Simulation summary

r²SCAN+rVV10 gives monoclinic In4SnO8 (space group No. 12) (-2.4% uniaxial strain along [001]) a calculated direct band gap of 2.082 eV.
HSE gives rhombohedral Cd5STe4 (space group No. 160) (on the lattice of Hg5STe4) a calculated direct band gap of 1.095 eV.
HSE gives orthorhombic In3AlNAs3 (space group No. 25) (at 2 GPa) (remark: doubtful) a calculated direct band gap of 0.246 eV.
DSH gives tetragonal GeO2 (space group No. 87) a calculated direct band gap of 6.915 eV. Experimentally, GeO2 (rutile, P42/mnm) has an optical gap of 5.35 eV (direct-allowed transition).
HSE predicts that monoclinic PbZn3SSe3 (space group No. 8) has a calculated direct band gap of 2.566 eV.
DD-RSH-CAM gives Cd2Zn3O5 (space group Cm) a calculated direct band gap of 2.447 eV. In experiments on Cd0.4Zn0.6O (alloy, wurtzite, P63mc), the optical gap is 2.95 eV (direct, electrodeposited polycrystalline film, optical transmission).
M06-2X gives ScInSe2 (space group R-3m) a calculated direct band gap of 3.454 eV.
HSE predicts that tetragonal MgGa2GeN4 (space group No. 121) (-1.5% uniaxial strain along [001]) has a calculated direct band gap of 3.422 eV, an elastic strain energy of 1.060 meV/atom and a stress along the uniaxial loading direction (positive for tension) of -1.917 GPa.
HSE gives monoclinic RbSnInBr4Cl2 (space group No. 5) (-2.4% biaxial strain in the (001) plane) a calculated direct band gap of 3.300 eV.
r²SCAN predicts that orthorhombic Mg3ZnSe2Te2 (space group No. 38) has a calculated direct band gap of 1.944 eV.
HSEsol gives rhombohedral Ge5SSe3Te (space group No. 160) a calculated direct band gap of 0.638 eV.
HSE predicts that InGaAl2Sb4 (space group P-42m) has a calculated direct band gap of 1.110 eV.